DFT results

crystal & case & functional & remark & absolute IR intensity A per cell (E ∥ surface, both directions summed) [km/mol] \\
\hline
α-cristobalite SiO$_{2}$(101) surface with 4.9 single silanol groups per nm² & band of the bend of OH bonded to Si (the higher in wavenumber of 2 such; one mode per cell) at the reacting site after the step O-H* + Hf(OMe)4 → O-Hf(OMe)3* + MeOH, cell area 1.6 nm² & DFT-PBEsol & not checked against measurements; the product may have lower forms; rough, from few k-points & 13 \\